* BaY2Se3 (space group P-3m1), on the lattice of BaLa2Se3: PBEsol+SOC density of states within about 0.2 eV of the Fermi level 0.483 states/eV per atom
* TiRuCN (space group I-4m2): vdW-DF3-opt1 volume 9.7 Å³ per atom
* Ta3WCo2 (space group Fmm2), +1.5% biaxial strain in the (001) plane: optB86b-vdW density of states within about 0.2 eV of the Fermi level 0.853 states/eV per atom, energy relative to the unstrained cell 6.670 meV/atom, mean in-plane stress, positive in tension 4.842 GPa
* tetragonal Na₂CaMgAs₂ (space group P-4m2, #115): r2SCAN (remark: doubtful) hole mass (harmonic mean over directions) 2.280 m_e
* orthorhombic strontium hexafluorozirconate (space group Cmme, #67): PBEsol volume 13.6 Å³ per atom
* Mo2MnVPt4 (space group Cmmm), on the lattice of Ta2MnVPt4: PBEsol (remark: without LO-TO splitting) top optical phonon 237 cm⁻¹
* orthorhombic HfPdGeSi (space group Pmn2₁, #31): r2SCAN volume 17.3 Å³ per atom
* GaB (space group R3m): r2SCAN+SOC density of states within about 0.2 eV of the Fermi level 0.202 states/eV per atom, mean Fermi velocity 12.82 10⁵ m/s